First-principles data

- ZnMnS2(11-20) surface (P3m1, No. 156): r²SCAN γ_surf 0.54 J m⁻²
- monoclinic HfMo2O8 (C2/c, No. 15): r²SCAN modulus of rigidity (G) 48 GPa, E 126 GPa
- stannite Cu2ZnSiTe4: the RPA on the bulk modulus (on r²SCAN's orbitals) random phase approximation (RPA) bulk modulus B 59.5 GPa
- Sc2Ni3Ge4 (Cmce, No. 64): r²SCAN volume per atom 14.7 Å³ per atom
- Ba3Ta2O8 (R-3m, No. 166): HSE06 calculated smallest direct band-gap energy Eg,dir 6.10 eV, calculated density 6.54 g/cm^3, decomposition energy (negative if stable) 42 meV per atom
- ZrTi2S (Cmcm, No. 63): r²SCAN bulk modulus B 145 GPa
- CaLa2Te4 (I-42d, No. 122): G0W0@r²SCAN (with r²SCAN's spin-orbit coupling added) calculated lowest direct energy gap at the G0W0 level including spin–orbit interaction 1.99 eV, calculated energy difference between the lowest direct and fundamental quasiparticle gaps (G₀W₀ including spin–orbit coupling) 0.02 eV
- FeRh2Cd (P4/mmm, No. 123): r²SCAN modulus of rigidity (G) 78 GPa, E 205 GPa
- ScO(OH) (Pmn21, No. 31): r²SCAN+rVV10 volume per atom 9.4 Å³ per atom
- TiCrAs (P-62m, No. 189): r²SCAN maximum local moment m_max 2.55 μB, volume magnetization μ0M 0.55 T, absolute DOS spin polarization at EF 51 %, energy of the lowest non-ferromagnetic order relative to the ferromagnetic state 90 meV per magnetic atom
- Rb2Te5(401) surface (C2/m, No. 12): r²SCAN+rVV10 (remark: perhaps lowered by a distortion) γ_surf 0.30 J m⁻²
- Cs2PtAs2 (Cmcm): HSE06 calculated smallest direct band-gap energy Eg,dir 1.79 eV, calculated band gap with SOC 1.52 eV
- Zn2PI (I-42d): r²SCAN calculated density 4.67 g/cm^3, decomposition energy (negative if stable) -12 meV per atom, cohesive energy of the solid 2.35 eV atom⁻¹
- beta-Y2Si2O7 (C2/m): r²SCAN bulk modulus B 148 GPa; vs experiment: Y2Si2O7 (γ, P21/c): bulk modulus = 112 GPa (ceramic)
- Ho2PdO4 (Cmce), (311) surface: r²SCAN+rVV10 (remark: may be polar) γ_surf 1.80 J m⁻²
- V3GaN (Cmcm, No. 63): r²SCAN bulk modulus B 157 GPa